Computed values

At the optB88-vdW//r2SCAN+rVV10 level, the reaction RuO4 → RuO3* + O* at a full inhibitor layer of diethyl sulfide (bound by Et2S → C2H5S* + C2H5*; 2.2 per nm²) on bare TiN(100) (1.78 nm² cell) (remark: not checked against measurements; an unconfirmed saddle; its electronic state is in doubt; other bonds change too) shows an activation barrier (from the adsorbed state) of 0.08 eV.